{"compound": "tetragonal ZrMnCu₂", "space_group": "No. 99", "method": "r2SCAN meta-GGA", "net moment [μB/atom]": 0.88}